Calculated properties

crystal  symmetry  case  theory  result
WMoS4  R3m  Al substituting for Mo (site 2 of 2), 25% Al  HSE06+D3(BJ)  computed energy separation between the highest filled and lowest empty states 0.000 eV
ordered LaP₀.₇₅Sb₀.₂₅  Pmmm, #47  germanium incorporated on the phosphorus sublattice (site 2 of 2), substituted fraction x = 1/12  HSE06  computed energy separation between the highest filled and lowest empty states 0.000 eV
TiSn₃SSe₇  Pm, #6  arsenic incorporated on the selenium sublattice (site 3 of 7), substituted fraction x = 1/14  LDA  computed energy separation between the highest filled and lowest empty states 0.000 eV
calcium vanadium oxide (CaV₂O₅)  Pmmn, #59  -  HSE06  computed energy separation between the highest filled and lowest empty states 3.261 eV; maximum spin magnetic moment on a single atom 0.783 Bohr magnetons